Calculated properties

Compound & Space group & System & Functional & Result \\
\hline
Th$_2$As$_2$Se & P$\bar{3}$m1 & - & mBEEF & theoretical minimum direct band gap 0.828 eV \\
ordered MoTe$_{0.5}$Se$_{1.5}$ & C2/m & - & HSE06+D3(BJ) & volume 19.9 Å³/atom \\
ordered InP$_{0.5}$Sb$_{0.5}$ & Pmn2$_1$ & - & PBEsol & bulk modulus B$_0$ 52 GPa \\
RbY$_2$InS$_4$ & P$\bar{6}$m2 & -1% biaxial strain in the (11-20) plane & r2SCAN & theoretical bandgap energy 1.91 eV \\